| formula | system | functional | remark | result |
|---|---|---|---|---|
| hydroxylated wurtzite ZnO(0001), with 5.6 bridging OH per nm² | reaction [C4H9S]* + MoO2Cl2 → Cl* + [C4H9S]MoO2Cl at a full inhibitor layer of butanethiol (bound by BuSH + OH* → C4H9S* + H2O; 5.5 per nm²), less one molecule per cell,, 1.44 nm² cell | optB88-vdW//r2SCAN+rVV10 | not checked against measurements; from a constrained structure, not a true saddle; the polar slab has an unscreened field; the top may be a constrained point on the way into the layer | transition-state energy (relative to the separated reactants) 0.27 eV |
| aminated m-HfO2(001) with 3.8 bridging NH2/nm² and 3.8 bridging OH/nm² | reaction C4H9S* + H* → BuSH at a full inhibitor layer of butanethiol (bound by BuSH + NH2* → C4H9S* + NH3; 3.8 per nm²), cell footprint 1.06 nm² | transition-state theory on HSE06-D3(BJ)//r2SCAN+rVV10 | r2SCAN+rVV10 missed its lab check on layers' densities and losses; a lower path may exist; the slab has a lower form | Arrhenius activation energy of the forward reaction (250 °C) 1.14 eV; log10 of the rate constant of the forward reaction in s⁻¹ (250 °C) 2.7; log10 of the reverse rate constant in s⁻¹ (250 °C) 8.1 |
| bare WC(0001), ending in W | reaction Hf(NEtMe)4 → C12H31HfN4* + H* (by C-H scission; Hf(NEtMe)4 = tetrakis(ethylmethylamido)hafnium), 0.88 nm² cell | r2SCAN+rVV10 | crowded by its periodic images | Bader charge of the reacting W atom at the transition state 0.96 e; Bader charge of the reacting C atom at the transition state -0.24 e; Bader charge of the reacting H atom at the transition state -0.16 e |
| α-cristobalite SiO2(101) with 4.9 Cl per nm² | reaction Cl* + MoOCl4 → MoOCl5* (bound by one of its O in the place of that Cl), 1.63 nm² cell | HSE06-D3(BJ)//r2SCAN+rVV10 | r2SCAN+rVV10 missed its lab check on barriers | activation barrier (from the adsorbed state) 1.51 eV; transition-state energy (relative to the separated reactants) 0.91 eV |
| amorphous Si3N4 surface with 4.3 NH2 nm⁻² and 4.3 NH nm⁻² | reaction N-H* + Cu(dmap)2 → N-Cu(dmap)* + Hdmap (Cu(dmap)2 = bis(1-dimethylamino-2-propoxo)copper), in-plane cell area 2.33 nm², pressure of the gas 10 Pa | transition-state theory on optB88-vdW//r2SCAN+rVV10 | not checked against measurements; its edge-sharing tetrahedra may be unusually reactive; one patch of a glass that a learned potential made; the slab has a lower form | Arrhenius activation energy of desorption of the gaseous product (250 °C) 1.07 eV; log10 of the rate constant of desorption of the gaseous product in s⁻¹ (250 °C) 9.5 |
| clean W(110) surface | reaction MoF6 → MoF5* + F* at a full inhibitor layer of ethanol (bound by EtOH → C2H5O* + ½ H2; 6.7 per nm²), cell footprint 1.48 nm² | optB88-vdW//r2SCAN+rVV10 | not checked against measurements; from a constrained structure, not a true saddle; the top may be a constrained point on the way into the layer | transition-state energy (relative to the separated reactants) -0.98 eV; shift of the transition-state energy by the inhibitor (inhibited less uninhibited surface, each at its best site) 1.73 eV |
| TiN(111), with a full layer of O in the places of the next N, and H on one O in three | reaction O-H* + Hf(MeCp)2Me(OMe) → O-Hf(MeCp)2Me* + MeOH (Hf(MeCp)2Me(OMe) = methoxo(methyl)bis(methylcyclopentadienyl)hafnium), 1.62 nm² cell | r2SCAN+rVV10 | - | length of the new Hf-O bond in the product 2.43 Å |
| clean Mo(110) surface | reaction [C8H17O3P]H* + MoO2Cl2 → [C8H17O3P]MoOCl2(OH)* at a full inhibitor layer of octylphosphonic acid (bound by OctPO3H2 → PC8H18O3* + ½ H2; 5.9 per nm²), less one molecule per cell,, cell footprint 1.54 nm² | r2SCAN+rVV10 | not checked against measurements; an unconfirmed saddle; other bonds change too; the reference layer relaxed to a lower form | transition-state energy (relative to the separated reactants) -0.16 eV; activation barrier (from the adsorbed state) 0.71 eV |
| bare amorphous Al2O3 substrate | reaction Ru(tmm)(CO)3 → Ru(tmm)(CO)2* + CO (Ru(tmm)(CO)3 = tricarbonyl(trimethylenemethane)ruthenium) at a full inhibitor layer of (dimethylamino)trimethylsilane (bound by SiMe3(NMe2) → SiC4H12N* + CH3*; 0.9 per nm²), in-plane cell area 1.11 nm², pressure of the gas 10 Pa | transition-state theory on r2SCAN+rVV10 | not checked against measurements; an unconfirmed saddle; one patch of a glass that a learned potential made; with estimated vibrations | Arrhenius activation energy of the reaction from the adsorbed state (250 °C) 1.62 eV; log10 of the prefactor of the reaction from the adsorbed state in s⁻¹ (250 °C) 12.9; log10 of the rate constant of the reaction from the adsorbed state in s⁻¹ (250 °C) -2.7; log10 of the reverse rate constant in s⁻¹ (250 °C) 9.7; log10 of the reaction probability per collision (250 °C) -12.8 |
| amorphous InGaZnO4 film surface with an areal OH density of 6.9/nm² | reaction [C6H5N]H* + Ru(EtCp)2 → [C6H5N]Ru(EtCp)* + EtCpH (Ru(EtCp)2 = bis(ethylcyclopentadienyl)ruthenium) at a full inhibitor layer of aniline (bound by aniline + OH* → C6H6N* + H2O; 4.3 per nm²), less one molecule per cell,, cell footprint 1.16 nm² | HSE06-D3(BJ)//r2SCAN+rVV10 | not checked against measurements; a higher saddle may lie on the way; crowded by its periodic images; one patch of a glass that a learned potential made; the slab has a lower form | activation barrier (from the adsorbed state) 4.72 eV |
| clean Ru(0001) surface | reaction Ru(EtCp)2 → C14H17Ru* + H* (by C-H scission; Ru(EtCp)2 = bis(ethylcyclopentadienyl)ruthenium) at a full inhibitor layer of octylphosphonic acid (bound by OctPO3H2 → PC8H18O3* + ½ H2; 5.7 per nm²), in-plane cell area 1.57 nm², pressure of the gas 10 Pa | transition-state theory on r2SCAN+rVV10 | not checked against measurements; a structure isn't fully relaxed; a surface atom is drawn up, over an unknown barrier; from a constrained structure, not a true saddle; with estimated vibrations | log10 of the prefactor of the reaction from the adsorbed state in s⁻¹ (250 °C) 12.8; log10 of the rate constant of the reaction from the adsorbed state in s⁻¹ (250 °C) -103.8 |
| disordered RuO2 adlayer on Ru(0001) with surface OH coverage of 3.8 per nm² (model of native RuOx on Ru) | reaction O-H* + HfCpCl3 → O-Hf(C5H5)Cl2* + HCl (HfCpCl3 = trichloro(cyclopentadienyl)hafnium), cell footprint 1.57 nm² | RPBE//r2SCAN+rVV10 | r2SCAN+rVV10 missed its lab check on barriers; a higher saddle may lie on the way; a structure isn't fully relaxed; includes a change of the surface's moments; its electronic state is in doubt; one patch of a glass that a learned potential made; other bonds change too | activation barrier (from the adsorbed state) 1.76 eV |
| bare Ta(110) | HfCl4 adsorbed on a full inhibitor layer of aniline (bound by aniline → C6H6N* + ½ H2; 2.4 per nm²), 1.23 nm² cell | transition-state theory on rev-vdW-DF2//r2SCAN+rVV10 | not checked against measurements; with estimated vibrations | Arrhenius activation energy of molecular desorption (250 °C) 0.71 eV; log10 of the rate constant of molecular desorption in s⁻¹ (150 °C) 9.4; log10 of the rate constant of molecular desorption in s⁻¹ (250 °C) 11.1; log10 of the rate constant of molecular desorption in s⁻¹ (350 °C) 12.2 |
| a-WO3 with 4.1 OH/nm² (W native oxide model) | reaction C6H11O* + H2 → C6H12O + H* at a full inhibitor layer of 3-hexyne (bound by hexyne + H* → C6H11*; 2.7 per nm²), in-plane cell area 1.46 nm², pressure of the gas 10 Pa | transition-state theory on rev-vdW-DF2//r2SCAN+rVV10 | r2SCAN+rVV10 missed its lab check on layers' densities and losses; one patch of a glass that a learned potential made; the loss may only thin the layer | log10 of the net rate per site in s⁻¹, ignoring competing reactions (150 °C) -24.5; log10 of the net rate per site in s⁻¹, ignoring competing reactions (250 °C) -19.3; log10 of the net rate per site in s⁻¹, ignoring competing reactions (350 °C) -15.7; log10 of the net rate per site in s⁻¹, ignoring competing reactions (450 °C) -13.2 |
| amorphous TiO2 with 4.1 OH per nm², carrying the product of Ru(acac)2(CO)2 → Ru(acac)2(CO)* + CO | reaction Ru(acac)2(CO)* + H2 → RuH(acac)(CO)* + Hacac, 1.46 nm² cell | HSE06-D3(BJ)//r2SCAN+rVV10 | not checked against measurements; one patch of a glass that a learned potential made | activation barrier (from the adsorbed state) 0.86 eV; transition-state energy (relative to the separated reactants) 0.76 eV; reaction energy (from the separated reactants to the adsorbed products) 0.72 eV; reaction energy (from the separated reactants to the separated products) 1.20 eV; desorption energy of the gaseous product 0.47 eV |
| NH2/H-terminated Si(100)-(2×1) (one of each per dimer, all NH2 on the same side of the dimer row) | reaction N-H* + MoO2Cl2 → N-MoO2Cl* + HCl, cell footprint 1.18 nm² | optB88-vdW//r2SCAN+rVV10 | not checked against measurements | reaction energy (from the separated reactants to the separated products) -0.09 eV |
| bare cubic TaN(100), distorted | HfCl4 adsorbed on a full inhibitor layer of pyridine (bound by pyridine → C5H4N* + ½ H2; 5.2 per nm²), 1.54 nm² cell | optB88-vdW//r2SCAN+rVV10 | not checked against measurements; its electronic state is in doubt; the ideal slab's distortion is peculiar to this cell; the reference layer relaxed to a lower form | molecular adsorption energy (negative if bound) -0.49 eV |
| clean Cu(110) surface | reaction Ru(tmm)(CO)3 → Ru(CO)3* + tmm* (Ru(tmm)(CO)3 = tricarbonyl(trimethylenemethane)ruthenium), cell footprint 1.08 nm² | rev-vdW-DF2//r2SCAN+rVV10 | not checked against measurements | reaction energy (from the separated reactants to the adsorbed products, with the surface annealed) -2.39 eV |
| bare β-Mo2N(001) | reaction HfCl4 → HfCl3* + Cl*, cell footprint 1.44 nm² | RPBE//r2SCAN+rVV10 | r2SCAN+rVV10 missed its lab check on barriers; its electronic state is in doubt; r2SCAN+rVV10's magnetism here may be an artefact; the slab has a lower form | activation barrier (from the adsorbed state) 0.95 eV; transition-state energy (relative to the separated reactants) -0.61 eV |
| (2×1)-reconstructed Si0.5Ge0.5(100) with each dimer atom capped by one H | reaction Si-H* + MoCl5 → Si-Cl* + MoHCl4, cell footprint 1.22 nm² | optB88-vdW//r2SCAN+rVV10 | not checked against measurements; one random arrangement of the alloy | reaction energy (from the separated reactants to the adsorbed products) -0.81 eV; reaction energy (from the separated reactants to the separated products) -0.15 eV; desorption energy of the gaseous product 0.66 eV |
| clean CoSi2(111) terminated by a Si-Co-Si trilayer | reaction Mo(CO)6 → Mo(CO)5* + CO*, cell footprint 1.10 nm² | rev-vdW-DF2//r2SCAN+rVV10 | r2SCAN+rVV10 missed its lab check on barriers; a higher saddle may lie on the way; other bonds change too | transition-state energy (relative to the separated reactants) -0.29 eV |
| amorphous MoO3 with 4.1 OH per nm² (a model of molybdenum's native oxide), carrying the product of Ru(dmbd)(CO)3 → Ru(dmbd)(CO)2* + CO | reaction Ru(dmbd)(CO)2* + H2 → RuH(CO)2(dmbd·H)*, in-plane cell area 1.46 nm², pressure of the gas 10 Pa | transition-state theory on optB88-vdW//r2SCAN+rVV10 | not checked against measurements; from a constrained structure, not a true saddle; its electronic state is in doubt; one patch of a glass that a learned potential made; the precursor's own reaction is doubtful; the product can fall back, so it assumes a further step that takes 1 s; with estimated vibrations | log10 of the net rate per site in s⁻¹, ignoring competing reactions (150 °C) -8.4; log10 of the net rate per site in s⁻¹, ignoring competing reactions (250 °C) -8.8; log10 of the net rate per site in s⁻¹, ignoring competing reactions (350 °C) -9.1; log10 of the net rate per site in s⁻¹, ignoring competing reactions (450 °C) -9.3 |
| AlN(0001), with NH2 on three in four of the top Al atoms and NH3 on the rest, carrying the product of N-H* + MoO2(acac)2 → N-MoO(OH)(acac)2* | reaction MoO(OH)(acac)2* + H2 → MoHO(acac)2* + H2O, 1.00 nm² cell | ωB97M-V//r2SCAN+rVV10 | not checked against measurements; the polar slab has an unscreened field; the precursor's own reaction is doubtful; the reference surface relaxed to a lower form | transition-state energy (relative to the separated reactants) 1.84 eV; reaction energy (from the separated reactants to the adsorbed products) -0.02 eV; reaction energy (from the separated reactants to the separated products) 0.57 eV; desorption energy of the gaseous product 0.59 eV |
| H-terminated 4H-SiC(0001) (one H per surface Si atom) | reaction Si-H* + Hf(NEtMe)4 → Si-Hf(NEtMe)3* + HNEtMe (Hf(NEtMe)4 = tetrakis(ethylmethylamido)hafnium), in-plane cell area 1.56 nm², pressure of the gas 10 Pa | transition-state theory on ωB97M-V//r2SCAN+rVV10 | r2SCAN+rVV10 missed its lab check on sticking probabilities; a lower path may exist; on the hexagonally stacked one of this polytype's two terraces; the saddle may be that of another motion | Arrhenius activation energy of the reaction from the adsorbed state (250 °C) 1.70 eV; log10 of the rate constant of the reaction from the adsorbed state in s⁻¹ (250 °C) -6.3; log10 of the reverse rate constant in s⁻¹ (250 °C) 2.2; log10 of the reaction probability per collision (250 °C) -18.4 |